PBE gives high-temperature hexagonal CsCuCl3 (at 2 GPa) a volume change of -9.834 %.